Simulation summary

crystal & case & method & remark & integrated IR intensity of a single line as high as the loss peak, per cell [km/mol] \\
\hline
α-cristobalite SiO2(101) with 4.9 single silanols per nm² & loss peak (mostly the O-H stretch of hydrogen-bonded OH bonded to Si; the lower in wavenumber of 2 such) in the infrared difference spectrum (after less before, reacting groups only, field normal to the surface, 20 cm-1 line width) of the step Ta-O-H* + HfCl4 → Ta-O-HfCl3* + HCl (earlier: TaCl5 binds at O-H and loses Cl as HCl, then H2O replaces the grafted group's Cl with OH, releasing HCl (four times)), 1.6 nm² cell & r²SCAN+rVV10 & not checked against measurements; the product may have lower forms & 280 \\
Si(100)-(2×1), with one NH2 and one H on each dimer, and every NH2 on the same side of the row & loss peak (mostly the scissor of NH2 bonded to Si) in the infrared difference spectrum (after less before, reacting groups only, field normal to the surface, 20 cm-1 line width) of the step N-H* + Hf(NEtMe)4 → N-Hf(NEtMe)3* + HNEtMe, 1.2 nm² cell & r²SCAN+rVV10 & not checked against measurements; the product may have lower forms & 18 \\
aminated monoclinic HfO₂(001) with 3.8 bridging NH₂ and 3.8 bridging OH per square nanometre & loss peak (mostly the symmetric N-H stretch of NH2 bonded to two Hf) in the infrared difference spectrum (after less before, reacting groups only, field normal to the surface, 20 cm-1 line width) of the step N-H* + MoO2Cl2 → N-MoO2Cl* + HCl, 1.1 nm² surface cell & r²SCAN+rVV10 & not checked against measurements; the product may have lower forms & 2.0 \\